[r²SCAN+rVV10] α-cristobalite SiO2(101) with OSiMe3 and OH coverages of 2.4 and 2.4 nm⁻², surface Si atom (bonded to O and 2 C, and to O of the adsorbate; 1.3 Å below the adsorbate-free surface's top heavy atom) beside reacted MeCHO (turned into C3H7O (with CH3 from the slab, on Si)), at a coverage of 0.61/nm² (remark: one of several forms of this termination; other products may be lower): bond length d(Si-O) = 1.63 Å, shortest Si-C bond distance = 1.85 Å, longest Si–C bond length = 1.86 Å, interatomic distance of the Si-O bond (substrate to adsorbate) = 1.66 Å
[HSE06 on r²SCAN geometries] GaN (space group P63mc), slip by 1/3[2-1-10] on (0001), in the shuffle set (remark: not checked against measurements): unstable stacking-fault energy, relaxed only along the normal = 2624 mJ/m²